B1 C1 W4 (space group P2/c, No. 13), 1 + 1 superlattice by OFR2 => density of states within about 0.4 eV of the Fermi energy 0.442 states/eV per atom